Computed values

Task: estimate the DFT (r2SCAN) result for tilasite (CaMg(AsO4)F).
Answer: electron Frohlich coupling 2.96, electron polaron binding 168 meV, electron polaron mass 0.92 m_e and mean longitudinal polar phonon 54 meV